First-principles data

RPBE gives Mo diffusion along the Ir(111)/Ti-terminated TiN(111) coincidence interface (16:13 heterointerface supercell, azimuthal angle 13.9°, misfit strain of 0.8% and 0.8% accommodated in TiN) (remark: the same calculation in r2SCAN missed its lab check; an idealized interface; metastable, as the host can rebuild around the defect) an energy barrier for migration along [-101] of the pair formed by Mo on an Ir site and an Ir vacancy of 2.74 eV and an energy barrier for migration along [1-21] of the pair formed by Mo on an Ir site and an Ir vacancy of 2.74 eV.